[r2SCAN-D4 on a saddle from the learned potential OrbMol-v2] gas-phase ligand exchange SiCl(CH3)3 + SiCl(CH3)3 → SiCl2(CH3)2 + Si(CH3)4 (remark: not checked against measurements; DFT didn't confirm this saddle): relative electronic energy of the singlet TS for step 2 of 2 (separated reactants taken as zero) = 204.2 kJ/mol
[ωB97M-V on a saddle from the learned potential OrbMol-v2] gas-phase ligand exchange NbCp(CO)4 + AlCl3 → NbCl(CO)4 + AlCpCl2 (remark: not checked against measurements; DFT didn't confirm this saddle): relative electronic energy of the singlet TS for step 2 of 2 (separated reactants taken as zero) = 38.0 kJ/mol
[ωB97M-V on a saddle from the learned potential OrbMol-v2] RuCl₄ + N₂H₄ → Ru(NH₂)₂Cl₄ (gas phase, oxidative addition) (remark: not checked against measurements; DFT didn't confirm this saddle; a ground state's spin is unsure): relative electronic energy of the singlet TS for step 2 of 2 (separated reactants taken as zero) = 133.6 kJ/mol
[PW6B95-D3(BJ) on a saddle from the learned potential OrbMol-v2] metathesis reaction RhH₂Cl + AlH₃ → RhH₃ + AlH₂Cl in the gas phase (remark: not checked against measurements; DFT didn't confirm this saddle): singlet transition-state energy without ZPE relative to the free reactants = -189.3 kJ/mol
[PBE0-D3(BJ) on a saddle from the learned potential OrbMol-v2] W(CO)₅ + PH₃ → WH(PH₂)(CO)₅ (gas phase, oxidative addition) (remark: not checked against measurements; DFT didn't confirm this saddle): relative electronic energy of the singlet TS for step 2 of 2 (separated reactants taken as zero) = -26.8 kJ/mol
[PBE0-D3(BJ) on a saddle from the learned potential OrbMol-v2] Ir(CH₂CHCH₂)(CO)₃ + SiH₂Cl₂ → IrH(CH₂CHCH₂)(SiHCl₂)(CO)₃ (gas phase, oxidative addition) (remark: not checked against measurements; DFT didn't confirm this saddle): singlet transition-state energy without ZPE relative to the free reactants = 29.3 kJ/mol
[PW6B95-D3(BJ) on a saddle from the learned potential OrbMol-v2] gas-phase ligand exchange Nb((CH3)3CN)(N(CH3)2)3 + Si2H6 → NbH((CH3)3CN)(N(CH3)2)2 + CH3N(CH3)SiH2SiH3 (remark: not checked against measurements; DFT didn't confirm this saddle): singlet transition-state energy without ZPE relative to the free reactants = 0.3 kJ/mol
[r2SCAN-D4 on a saddle from the learned potential OrbMol-v2] gas-phase silylation MoCp2Cl2 + SiH4 → Mo(SiH3)Cp2Cl + HCl (remark: not checked against measurements; DFT didn't confirm this saddle): singlet transition-state energy without ZPE relative to the free reactants = 140.3 kJ/mol
[PW6B95-D3(BJ) on a saddle from the learned potential OrbMol-v2] metathesis reaction SiCl(CH₂CH₃)(CH₃)₂ + Zn(C₂H₅)₂ → SiCl(CH₂CH₃)₂(CH₃) + Zn(C₂H₅)(CH₃) in the gas phase (remark: not checked against measurements; DFT didn't confirm this saddle): singlet transition-state energy without ZPE relative to the free reactants = 153.0 kJ/mol
[ωB97M-V on a saddle from the learned potential OrbMol-v2] the gas-phase oxidative addition IrCl3 + Si2H6 → Ir(SiH3)2Cl3 (remark: not checked against measurements; DFT didn't confirm this saddle; strong spin-orbit coupling is left out): singlet transition-state energy without ZPE relative to the free reactants = -101.8 kJ/mol
[PBE0-D3(BJ) on a saddle from the learned potential OrbMol-v2] gas-phase oxidative addition NbHCp2 + CH3OH → NbH2(CH3O)Cp2 (remark: not checked against measurements; DFT didn't confirm this saddle): triplet-path TS energy relative to the isolated reactants (electronic, no ZPE) = 215.3 kJ/mol
[PW6B95-D3(BJ) on a saddle from the learned potential OrbMol-v2] gas-phase ligand exchange TiH(N(CH3)2)2Cl + SiH4 → TiH2(N(CH3)2)2 + SiH3Cl (remark: not checked against measurements; DFT didn't confirm this saddle): relative electronic energy of the singlet TS for step 2 of 2 (separated reactants taken as zero) = 98.1 kJ/mol
[PW6B95-D3(BJ) on a saddle from the learned potential OrbMol-v2] bimolecular gas-phase insertion step SiCl₂ + VCl₄ → V(SiCl₃)Cl₃ (remark: not checked against measurements; DFT didn't confirm this saddle): E_elec(TS) − E_elec(separated reactants) on the doublet surface = -19.8 kJ/mol